[r²SCAN] La2MgAg4Zn3 [P-4m2]: calculated band gap = 0.00 eV
[HSE06] NiPdTe [Pnma]: calculated band gap = 0.00 eV
[HSE06] Na2Mg2O3 [P21/c, monoclinic]: calculated band gap = 4.22 eV
[r²SCAN+rVV10] C36H34N2NiO6 [P-1, triclinic]: calculated band gap = 2.07 eV
[r²SCAN] Ag2Zn3Al2 [C2/m, monoclinic]: calculated band gap = 0.00 eV
[r²SCAN] ZrTaCo [Fddd, orthorhombic]: calculated band gap = 0.00 eV
[r²SCAN] Sc12Fe6Sb [Im-3]: calculated band gap = 0.00 eV
[HSE06] Sr3NbO6 [P21/c]: calculated band gap = 0.36 eV
[HSE06] ZnAlON [Pca21]: calculated band gap = 3.67 eV
[HSE06] RbTlBe2F6 [Imma, orthorhombic]: calculated band gap = 5.45 eV
[r²SCAN] Pr2HfS5 [Pnma, orthorhombic] (remark: 4f levels left out): calculated band gap = 1.34 eV
[r²SCAN] Sc3Rh4P4 [Immm, orthorhombic]: calculated band gap = 0.00 eV
[HSE06] Ba2TiO4 [I4/mmm, tetragonal]: calculated band gap = 3.29 eV
[HSE06] YAg2F6 [Immm, orthorhombic]: calculated band gap = 0.00 eV
[HSE06] RbAuThSe3 [Cmcm]: calculated band gap = 2.45 eV
[HSE06] Fr2Cu2VTe4 [C222, orthorhombic]: calculated band gap = 0.00 eV